Computed values

formula; symmetry; theory; perceptual lightness L*; a* value; b* value; C*
Rh2SbAs; P21/m; DFT-r2SCAN; 76; 0.00; 4; 4